{"compound": "a-Al0.8Si0.2O1.37N0.15/GaN interface", "method": "dielectric-dependent PBE0", "remark": "a learned potential made the glass", "calculated E_g,ins [eV]": 7.020}
{"compound": "Ba4Sb2O (001) [I4/mmm] on InGaN2 (010) [Pmc21] [wurtzite (10-10)]", "method": "r²SCAN+rVV10", "work of separation per unit area [J m-2]": 1.81, "minimum distance across the interface d_min [Å]": 2.50, "dipole-induced potential shift at the interface [eV]": -1.32}
{"compound": "YPt3/Ge (100) interface", "method": "r²SCAN", "energy per unit interface area [J m-2]": -0.09}
{"compound": "CdS (110) [F-43m] on a Bi2Sn2O7 (110) [Fd-3m] substrate", "method": "r²SCAN+rVV10 with HSE06 band edges", "valence band offset (film relative to the substrate) [eV]": 0.96}